Calculated properties

(1 0 0) ordered Mg0.5Cd0.5S surface (space group Pna21, orthorhombic), 3.5 Å film
functional: SCAN
electron affinity χ: 3.1 eV

Fe3Ge (space group Pm-3m, cubic), substitutional titanium on the germanium site, 1 in 8
functional: r2SCAN
remark: doubtful
density of states N(E) averaged over approximately EF ± 0.4 eV: 0.560 states/eV per atom
electron spin polarization in an energy window around EF: -16.90 %
cell spin magnetic moment: 59.92 μ_B
maximum atom-resolved spin moment: 2.709 μ_B